Simulation summary

| formula | space group | functional | formation energy [eV/atom] |
|---|---|---|---|
| Co3Sc2Si4 | No. 64 | DFT-r2SCAN | -0.68 |
| FeBe2Y2Si2O10 | No. 14 | r2SCAN+U | -3.25 |
| RhSrSi | No. 198 | DFT-r2SCAN | -0.78 |
| Al3PdCa3Ge2 | No. 189 | DFT-r2SCAN | -0.70 |
| ZnFe4Ge | No. 12 | DFT-r2SCAN | -0.02 |
| KInGa2Cl8 | P-3m1 | r2SCAN+rVV10 | -1.49 |
| Y6P2Se3S | C2/m | DFT-r2SCAN | -2.09 |
| PbNi6Mn2Te3O18 | P63/m | r2SCAN+U | -1.42 |